How well do first-principles methods describe MgCu2-type GdCo2?

Net moment
- calculated, DFT-r2SCAN: 1.703 μB/atom
- experiment: 1.63 μB (saturation moment per atom, C15 cubic Laves)
- experiment: 1.6 μB (saturation moment per atom, MgCu2 type)
- experiment: 1.65 μB (saturation moment per atom, Laves phase, crystalline, extrapolated to 0 K)

Density
- calculated, DFT-r2SCAN: 9.74 g/cm³
- experiment: 9.6 g/cm³
- experiment: 9.7 g/cm³ (Laves phase)